First-principles data

## trigonal SrCa2S3 (P-3m1, No. 164)
r2SCAN results
softest optical mode frequency at q = 0 (negative if unstable): 105.5 cm-1
mean phonon thermal conductivity κph at a temperature of 300 K: 9.025 W m⁻¹ K⁻¹
κL (⊥ c, 300 K): 9.936 W m⁻¹ K⁻¹
lattice thermal conductivity κL along c at 300 K: 7.204 W m⁻¹ K⁻¹
average lattice thermal conductivity of the isotopically pure crystal at 300 K: 9.310 W m⁻¹ K⁻¹

## rock-salt SnSe, -3% uniaxial deformation along [111]
PBEsol results
softest optical mode frequency at q = 0 (negative if unstable): 34.33 cm-1

## TaAu5 (C2/m)
EAM (force field) results
remark: doubtful: it relaxed to a cell whose proportions differ from the given one's by over 8%
softest optical mode frequency at q = 0 (negative if unstable): 17.42 cm-1

## rhombohedral SbGaSSe2 (R3m, No. 160)
r²SCAN+D3(BJ) results
softest optical mode frequency at q = 0 (negative if unstable): 28.10 cm-1

## rhombohedral BaTiO3 (R3m, No. 160), +2.25% uniaxial deformation along [11-20]
PBEsol results
softest optical mode frequency at q = 0 (negative if unstable): 106.3 cm-1
average high-frequency dielectric constant: 5.876
long-wavelength refractive index n∞ averaged over polarisation directions: 2.424
measured: unstrained BaTiO3 (P4mm): electronic permittivity 5.76 (square of refractive index), refractive index 2.39 (single crystal, wavelength not explicitly stated)

## monoclinic WSeTe (C2/m, No. 12), biaxial ε∥ = -1%, (100) plane
r²SCAN+D3(BJ) results
softest optical mode frequency at q = 0 (negative if unstable): 104.3 cm-1

## monoclinic Na2HfO3 (C2/c, No. 15)
PBEsol results
softest optical mode frequency at q = 0 (negative if unstable): 94.28 cm-1
average high-frequency dielectric constant: 2.995
long-wavelength refractive index n∞ averaged over polarisation directions: 1.731

## PtCd2 (Fm-3m)
LDA+SOC results
softest optical mode frequency at q = 0 (negative if unstable): 131.1 cm-1

## rhombohedral HgCd3S2Se2 (R3m, No. 160)
PBEsol results
softest optical mode frequency at q = 0 (negative if unstable): 22.19 cm-1

## stannite Cu2HgGeS4 (I-42m, No. 121), -2.25% uniaxial deformation along [110], cell otherwise fixed
MACE-MPA-0 (machine-learned potential) results
softest optical mode frequency at q = 0 (negative if unstable): 38.15 cm-1

## cubic Cs2AuI (Fm-3m, No. 225)
r2SCAN results
softest optical mode frequency at q = 0 (negative if unstable): 37.14 cm-1

## tetragonal Mg2SeTe (P4/mmm, No. 123)
MACE-MPA-0 (machine-learned potential) results
softest optical mode frequency at q = 0 (negative if unstable): -31.58 cm-1

## Zr2N2Se (P63/mmc), -0.5% biaxial strain in the (0001) plane
r2SCAN results
softest optical mode frequency at q = 0 (negative if unstable): 71.95 cm-1

## orthorhombic CsYLuF7 (Amm2, No. 38)
r2SCAN results
softest optical mode frequency at q = 0 (negative if unstable): 51.19 cm-1
average high-frequency dielectric constant: 2.224
long-wavelength refractive index n∞ averaged over polarisation directions: 1.491

## tetragonal Ta8Al (I4/mmm, No. 139), under biaxial strain of +1% in the (001) plane, other dimensions fixed
PET-OMAD-S (machine-learned potential) results
softest optical mode frequency at q = 0 (negative if unstable): 50.59 cm-1

## tetragonal CaRuCuSi2 (I-4m2, No. 119)
MACE-MPA-0 (machine-learned potential) results
softest optical mode frequency at q = 0 (negative if unstable): 133.4 cm-1

## Ta2Sn (I4/mmm)
MACE-MPA-0 (machine-learned potential) results
softest optical mode frequency at q = 0 (negative if unstable): 111.9 cm-1

## tetragonal YAg2Zn2 (I4/mmm, No. 139), biaxial ε∥ = +2.4%, (110) plane
PBEsol results
softest optical mode frequency at q = 0 (negative if unstable): 90.58 cm-1

## trigonal In5GaP5As (P3m1, No. 156), biaxial ε∥ = +1%, (11-20) plane
PET-OMat-S (machine-learned potential) results
softest optical mode frequency at q = 0 (negative if unstable): 32.83 cm-1

## tetragonal Sc2MnFeAu8 (I4/mmm, No. 139)
PET-OMat-S (machine-learned potential) results
softest optical mode frequency at q = 0 (negative if unstable): 40.43 cm-1

## orthorhombic BaZnO2 (Cmcm, No. 63), biaxial ε∥ = +2%, (010) plane
PBEsol results
softest optical mode frequency at q = 0 (negative if unstable): 65.55 cm-1
mean phonon thermal conductivity κph at a temperature of 300 K: 3.453 W m⁻¹ K⁻¹
average lattice thermal conductivity of the isotopically pure crystal at 300 K: 3.468 W m⁻¹ K⁻¹

## orthorhombic Fe5Ga (Cmmm, No. 65), under biaxial strain of +1.6% in the (001) plane, other dimensions fixed
PBEsol results
softest optical mode frequency at q = 0 (negative if unstable): 88.48 cm-1

## cubic CsLi2Sb (Fm-3m, No. 225)
PBEsol results
softest optical mode frequency at q = 0 (negative if unstable): 67.91 cm-1
refractive index difference ne − no: 0.000

## orthorhombic MoNi (Pmma, No. 51)
r2SCAN results
softest optical mode frequency at q = 0 (negative if unstable): 61.59 cm-1